Calculated properties

crystal, theory, remark, reaction threshold energy from thermochemistry at 0 K [eV]
"gas-phase electron–RhH(CO)2 collision process yielding the Rh(CO)2⁺ fragment ion, a neutral H atom and 2 free electrons", CCSD(T)//ωB97X-D3(BJ), not checked against measurements; a ground state's spin is unsure, 10.77
"gas-phase electron–GaOI collision process yielding the GaO⁺ fragment ion, a neutral I atom and 2 free electrons", B2GP-PLYP-D3(BJ)//ωB97X-D3(BJ), not checked against measurements, 12.67